First-principles data

Formula  Symmetry  Functional  Remark  Enthalpy of mixing ΔH_mix from the P213 end members SnO and GeO [meV atom⁻¹]
Sn3GeO4  R3  SCAN0  doubtful: it includes the strain energy of another functional's geometry  -4.535